Computed values

Task: estimate the r2SCAN+rVV10 result for a surface Zr atom (bonded to 6 O, and to O of the adsorbate; 1.8 Å below the adsorbate-free surface's top heavy atom) beside reacted acetylacetone (enol) (split into C5H7O2 (on Zr) and H (on O)) on hydroxylated monoclinic ZrO2(-111), with 4.5 bridging OH per nm² (coverage 0.75 per nm²) (remark: other products may be lower).
Answer: shortest bond length Zr-O 2.06 Å, longest bond length Zr-O 2.21 Å and bond length Zr-O (to the adsorbate) 2.24 Å